DFT results

At the r2SCAN+rVV10 level, LaLuAl2O6 (space group Imm2) shows a theoretical smallest direct gap of 4.918 eV. At the WC level, TaMoCo4Al2 (space group P4/mmm) (+1.5% biaxial strain in the (001) plane) shows a net magnetic moment of 0.54 μB per atom.